DFT results

amorphous In-Ga-Zn-O (In:Ga:Zn = 1:2:1), O atom (bonded to 2 Ga and 1 Zn; 2.48 Å from the defect) at an O vacancy holding two H (charge 0; as two H on metals; the missing O was bonded to 2 In, 1 Ga and 1 Zn; nearest metals Zn at 2.1 Å, In at 2.2 Å, Ga at 2.3 Å, In at 2.4 Å and In at 3.3 Å) by DFT (r2SCAN) (remark: not checked against measurements; a learned potential made the glass; with the core hole its sign may differ) -> O 1s BE shift (initial state only) vs. mean O BE of the defect-free film -0.13 eV, defect-induced initial-state shift in the O 1s binding energy of the same atom -0.01 eV
otherwise H-covered Si(001)-2×1 with rebonded SB steps, reaction SbH3(g) → SbH2* + H* (dissociative adsorption) at the two atoms of the upper terrace's last dimer (bare Si and bare Si), 4.73 nm² cell by rev-vdW-DF2//r²SCAN+rVV10 (remark: not checked against measurements) -> E_ads before reaction (negative = bound) -0.36 eV, reaction energy from separated reactants to product -2.42 eV
adjacent substitutional niobium (on the tungsten site) and fluorine (on the selenium site) in free-standing monolayer 2H-WSe₂ by rev-vdW-DF2 -> equilibrium charge state at midgap 0.00 e
shorted HfO₂ FeCAP (Pca21 phase, (001) orientation) with RhAl(110) on both sides, 8 cation planes thick, CsCl-type RhAl strained to fit the film, abrupt single-domain model, polarization counted from cubic fluorite, polarized from bottom to top, with one O moved from the film's outermost layer into the electrode at the bottom interface, one per 79 Å², neutral cell, planes counted from the interface that the polarization points away from by r²SCAN+rVV10 (remark: not checked against measurements; an electrode reconstructed) -> shift of the local bands in cation layer 7 caused by the defect, measured from the Fermi energy -0.04 eV, shift of the local bands in cation layer 8 caused by the defect, measured from the Fermi energy -0.01 eV
wurtzite AlN (space group P6₃mc), zinc atom occupying an aluminum lattice site neighboring a zirconium atom occupying an aluminum lattice site (ZnAl–ZrAl), most favourable atomic arrangement for each defect charge by DD-r²SCAN (remark: not checked against measurements) -> relaxation volume in charge state -1 with the Fermi level at the valence band maximum 13.4 Å3, relaxation volume ΔV_rel of the -1 charge state, Fermi energy at the conduction band edge 6.4 Å3, linear strain dependence of the formation energy under in-plane biaxial tension on (001), defect charge -1, Fermi level pinned at the valence band edge -495 meV/%, minimum ∂E_form/∂ε over orientations, uniaxial tension along [100] with lateral relaxation, charge state -1, Fermi level at E_v -182 meV/%, maximum strain derivative of the defect formation energy over orientations, uniaxial tension along [100], charge state -1, Fermi level at the VBM -165 meV/%
adsorption structure of WCl₅ on bare, non-hydroxylated m-HfO₂(001), coverage 0.95 per nm², reacted: split into WCl4 (on Hf and O) and Cl (on Hf), 1 W-Cl bond opened by r²SCAN+rVV10 (remark: not checked against measurements; the surface is metastable, as it has a lower form; other products may be lower) -> adsorption energy of the reacted state relative to the gas-phase molecule (negative if exothermic) -4.82 eV
near-interface trivalent silicon (two N back bonds, one O back bond), Si₄O₅N₂ on Si(001), 4.1 Å into the amorphous Si4O5N2 from interface 1, total charge 0, reaction: Si-H + HCl → Si-Cl + H2 by DFT (r2SCAN) (remark: one path at one site in one model; only H's modes are counted; not checked against measurements) -> zero-point energy correction to the forward activation energy, with hydrogen -0.055 eV, zero-point correction to the forward migration or reaction barrier for ²H -0.039 eV, ΔE_ZPE,rev (H) 0.046 eV, zero-point energy correction to the reverse barrier for deuterium 0.032 eV, ZPE correction to ΔE_rxn with ordinary hydrogen (protium) -0.100 eV, zero-point energy contribution to ΔE of reaction, with deuterium -0.071 eV
HfO₄Si (space group I4₁/amd), scandium atom occupying a hafnium lattice site (ScHf), total spin moment of 2 μB in the +1 charge state and 1 μB in the 0 charge state by HISS (remark: the same atoms are lower as another defect) -> generalised configuration coordinate offset ΔQ between the +1 and 0 charge states 2.71 amu^½ Å, maximum atomic displacement between charge states +1 and 0 0.17 Å